Simulation summary

- silanol-terminated SiO<sub>2</sub> (α-cristobalite, (101) face) with 4.9 single ≡Si–OH sites per nm², O atom (in C6H19AlHfN3O2; bonded to Al and Hf) of the adsorbed product of the step Al-O-H* + Hf(NMe2)4 → Al-O-Hf(NMe2)3* + HNMe2 (earlier: AlMe3 monomer binds at O-H and loses Me as CH4, then H2O replaces the grafted group's Me with OH, releasing CH4 (twice)), coverage 0.61 per nm²: r²SCAN on r²SCAN+rVV10 geometries (remark: the product may have lower forms) O Bader charge (ground state) -1.43 e, O Bader charge (core-hole state, incl. hole charge) -0.81 e, screening electrons gained by the adsorbate with the core hole (Bader count, which overstates charge transfer) 0.10
- surface-hydroxylated m-HfO<sub>2</sub>(-111) (2.3 OH_t and 2.3 OH_br per nm²), O atom (in C9H17HfN2O3; bonded to 2 O) of the adsorbed product of the step O-Hf(C5H5)(NMe2)2* + O3 → O-Hf(C5H5)(NMe2)(NMeCH2-OOOH)* (earlier: HfCp(NMe2)3 binds at O-H and loses NMe2 as HNMe2), coverage 0.76 per nm²: r²SCAN on r²SCAN+rVV10 geometries (remark: the product may have lower forms) O Bader charge (ground state) -0.05 e
- rhombohedral perovskite lanthanum aluminate, point defect H<sub>i</sub>, charge +1: r2SCAN Bader charge on a single O atom at 2.6 Å from the defect centre -1.56 e, Bader charge on a single O atom at 2.7 Å from the defect centre -1.56 e, Bader charge on a single O atom at 2.9 Å from the defect centre -1.56 e, Bader charge on a single O atom at 3.0 Å from the defect centre -1.56 e, 2-atom average of the O net atomic charge (Bader) at 3.2 Å from the defect center -1.56 e, 2-atom average of the La net atomic charge (Bader) at 3.3 Å from the defect center 2.17 e
- metal-insulator-metal stack of monoclinic (010) HfO<sub>2</sub> with (001) TiN electrodes and an additional oxygen dose of 3.7 × 10¹⁴ atoms/cm², O atom (bonded to 1 Al at 1.87 Å, 2 Hf at 2.08 to 2.56 Å and 1 Ti at 2.08 Å; bonded to the added Al; 2.0 Å into the monoclinic HfO2(010) from the electrode's outer plane) at Al on N's site (2.4 Å into the monoclinic HfO2(010) from the electrode's outer plane) in a stack: r2SCAN (remark: one small model of the interface; includes a wider rearrangement of the stack; atoms move off their sites) O Bader charge (ground state) -1.49 e, number of screening electrons drawn onto the core-hole atom in states within roughly 1 eV of the Fermi energy -0.01
- monoclinic IGZO (InGaZnO<sub>4</sub>) (P2/m), Mg<sub>Zn</sub>–Sn<sub>In</sub> center, Ga and Zn ordered in rows, charge +1, on the In site with 6 O at 2.17 to 2.23 Å: r2SCAN mean Bader charge on the 2 O atoms in the lower-valued of 2 groups at 3.1 Å from the defect centre -1.38 e, partial charge q from Bader analysis of one O atom 3.1 Å away from the defect center, the higher in signed value of 2 types there -1.30 e, partial charge q from Bader analysis of one O atom 3.8 Å away from the defect center, the lower in signed value of 2 types there -1.34 e, partial charge q from Bader analysis of one O atom 3.8 Å away from the defect center, the higher in signed value of 2 types there -1.28 e, Bader charge on a single Ga atom at 4.1 Å from the defect centre 1.92 e, Bader charge on a single Ga atom at 4.7 Å from the defect centre 1.92 e
- bare β-Si3N4(0001), O atom (in O2; bonded to O, and to N of the surface) of reacted O3 (split into O (on Si) and O2 (on N and Si)), coverage 0.67 per nm²: r²SCAN on r²SCAN+rVV10 geometries (remark: the surface is metastable, as it has a lower form; other products may be lower) O Bader charge (ground state) -0.20 e
- amorphous Al2O3 with 7.2 F per nm², surface O atom (bonded to 2 Al, and to B of the adsorbate; 0.3 Å below the adsorbate-free surface's top heavy atom) beside intact adsorbed BCl3, coverage 0.90 per nm²: r²SCAN on r²SCAN+rVV10 geometries (remark: one small patch, and a learned potential made the glass; the surface is metastable, as it has a lower form; partly dissociated, with a bond stretched by over 18%; at best metastable, as a reacted form is lower; a bond of the surface opens) O Bader charge (ground state) -1.65 e, O Bader charge (core-hole state, incl. hole charge) -0.95 e
- monoclinic HfO2(010) between W(110) electrodes with 5.6 more O per nm², O atom (bonded to 3 W at 2.21 to 2.40 Å and 2 Hf at 2.29 to 2.36 Å; 1.5 Å into the monoclinic HfO2(010) from the electrode's outer plane) in a stack: r2SCAN (remark: one small model of the interface) O Bader charge (ground state) -1.33 e, number of screening electrons drawn onto the core-hole atom in states within roughly 1 eV of the Fermi energy 0.00
- pristine (110) facet of rutile-type TiO<sub>2</sub>, surface O atom (bonded to 3 Ti; 1.1 Å below the surface's top heavy atom; one of 12 alike): r²SCAN on r²SCAN+rVV10 geometries O Bader charge (ground state) -1.19 e, O Bader charge (core-hole state, incl. hole charge) -0.76 e
- bare (0001)-oriented ruthenium surface, O atom (bonded to C; one of 3 alike) of intact adsorbed W(CO)6, coverage 0.99 per nm²: r²SCAN on r²SCAN+rVV10 geometries (remark: at best metastable, as a reacted form is lower) O Bader charge (ground state) -1.12 e, max–min spread in initial-state O 1s chemical shifts among like atoms 0.32 eV
- monoclinic gallium oxide, point defect S<sub>O</sub>, charge +2, on the O site with 3 Ga at 1.84 to 1.94 Å: r2SCAN Bader charge on a single O atom at 1.7 Å from the defect centre -1.17 e, Bader charge on a single Ga atom at 2.2 Å from the defect centre 1.80 e, Bader charge on a single Ga atom at 2.4 Å from the defect centre 1.92 e, Bader charge on a single Ga atom at 2.7 Å from the defect centre 1.94 e, 2-atom average of the O net atomic charge (Bader) at 2.8 Å from the defect center -1.29 e, Bader charge on a single Ga atom at 2.9 Å from the defect centre 1.91 e
- clean NiSi(010) (Pnma setting, b the shortest axis), O atom (in O3Ru; bonded to Ru, and to Si and Ni of the surface) of reacted RuO4 (split into O3Ru (on Ni and Si) and O (on Si)), coverage 0.89 per nm²: r²SCAN on r²SCAN+rVV10 geometries (remark: the thin slab distorts; the surface is metastable, as it has a lower form; other products may be lower) O Bader charge (ground state) -1.32 e, O Bader charge (core-hole state, incl. hole charge) -0.86 e, screening electrons gained by the adsorbate with the core hole (Bader count, which overstates charge transfer) 0.66